First-principles data

Q: What does PBEsol give for the Hf-Ti-V-Mn compound HfTi2V6Mn3 (Immm)?
A: The lowest optical phonon at the zone centre (negative if imaginary) is 129.5 cm⁻¹.

Task: estimate the PET-MAD-S 1.6 (machine-learned potential) result for BaSrCdF6 (Imm2).
Answer: lowest optical phonon at the zone centre (negative if imaginary) 72.54 cm⁻¹

Task: estimate the PBEsol result for LiBa4AuC2O10 (I-42m).
Answer: lowest optical phonon at the zone centre (negative if imaginary) 50.04 cm⁻¹, mean electronic relative permittivity 3.821, long-wavelength refractive index (mean over directions) 1.955 and birefringence (extraordinary less ordinary index) -0.043

Task: estimate the HSE06 result for SnGe2Si5 (Pmm2).
Answer: lowest optical phonon at the zone centre (negative if imaginary) 75.73 cm⁻¹

Q: What does LDA give for CBrN (Pmmn) (remark: doubtful: it relaxed to a cell whose proportions differ from the given one's by over 8%)?
A: The lowest optical phonon at the zone centre (negative if imaginary) is 72.52 cm⁻¹.

Q: What does LDA give for the Nb-Al compound NbAl (Fd-3m) (keeping the WAl lattice)?
A: The lowest optical phonon at the zone centre (negative if imaginary) is 220.0 cm⁻¹.

Q: What does PET-OMat-S (machine-learned potential) give for the Ba-Ni-Hg compound Ba2NiHg (R3m) (keeping the Ba2NiZn lattice)?
A: The lowest optical phonon at the zone centre (negative if imaginary) is 57.19 cm⁻¹.

Task: estimate the PBEsol result for ordered Mg0.4Cd0.6S0.8Se0.2 (Imm2) ((001) in-plane biaxial strain of +1.5%, no out-of-plane cell relaxation).
Answer: lowest optical phonon at the zone centre (negative if imaginary) 40.56 cm⁻¹, mean electronic relative permittivity 5.510 and long-wavelength refractive index (mean over directions) 2.347

Task: estimate the HSE06 result for LaRhGe (lanthanum rhodium germanide) (P-6m2).
Answer: lowest optical phonon at the zone centre (negative if imaginary) 88.02 cm⁻¹

Task: estimate the r2SCAN+D4 result for CsKAuSb (cesium potassium gold antimonide) (P21/m) (P = 2 GPa).
Answer: lowest optical phonon at the zone centre (negative if imaginary) 40.59 cm⁻¹

Task: estimate the GFN1-xTB (tight binding) result for SiC (carborundum) (Amm2).
Answer: lowest optical phonon at the zone centre (negative if imaginary) 150.9 cm⁻¹

Task: estimate the r2SCAN result for ordered Sc0.5In0.25Al0.25N (C2/m) (uniaxial strain ε = -2.4% along [100]).
Answer: lowest optical phonon at the zone centre (negative if imaginary) 166.2 cm⁻¹

Task: estimate the HSE06 result for Ba5Bi2OS (P4/mmm).
Answer: lowest optical phonon at the zone centre (negative if imaginary) -65.95 cm⁻¹

Task: estimate the BEEF-vdW result for 3R-gallium(II) selenide (uniaxial strain ε = -0.8% along [11-20]) (remark: doubtful: the differences between the cells may be largely numerical noise or rounding).
Answer: lowest optical phonon at the zone centre (negative if imaginary) 58.00 cm⁻¹

Task: estimate the MACE-MPA-0 (machine-learned potential) result for ordered Pt3Te1.5Se0.5 (R3).
Answer: lowest optical phonon at the zone centre (negative if imaginary) 33.19 cm⁻¹

Task: estimate the r2SCAN result for K2LiYI6 (potassium lithium yttrium iodide) (R3).
Answer: lowest optical phonon at the zone centre (negative if imaginary) 26.48 cm⁻¹, mean electronic relative permittivity 3.433, long-wavelength refractive index (mean over directions) 1.853 and birefringence (extraordinary less ordinary index) 0.008